{"formula": "PPt5Zn", "sg": "No. 123", "case": "at a pressure of 5 GPa", "xc": "r²SCAN", "volume strain ε_V [%]": -2.005}
{"formula": "ordered Tl2Se2.5Te0.5", "sg": "No. 87", "case": "at a pressure of 0.5 GPa", "xc": "r²SCAN", "volume strain ε_V [%]": -1.296}